Simulation summary

When gaseous Hf(NMe2)2 (name: bis(dimethylamido)hafnium) is calculated with ωB97M-V//ωB97X-D3(BJ) (remark: not checked against measurements; more diffuse functions might bind the anion more; the ion is at best metastable), the adiabatic electron affinity (EA_a) is -0.09 eV and the first VDE of the corresponding monoanion is 0.08 eV.